Computed values

[GGA-PBEsol] In₆NP₂As₃ in P3m1 (remark: without LO-TO splitting): ω_max(Γ) = 487 cm^-1
[MS-PBEl] ω-niobium in P6/mmm: N(E) within ~0.4 eV of E_F = 0.994 states/eV per atom
[r2SCAN+SOC] Cu2SbTe in P-6m2 (remark: doubtful): mean Fermi velocity ⟨v_F⟩ = 7.965 10⁵ m/s
[PET-OMAD-S (machine-learned potential)] In5P2As2Sb in Cm, +0.8% uniaxial strain along [100]: volume = 28.3 Å^3/atom